Computed values

- hexagonal CuGeS7Y3 [P63], Zr-for-Y substitution (Zr_Y): r2SCAN with HSE06 band edges unpaired-electron count n_unp at a net charge of +1 0.00, unpaired-electron count n_unp at a net charge of 0 1, unpaired-electron count n_unp at a net charge of -3 0.00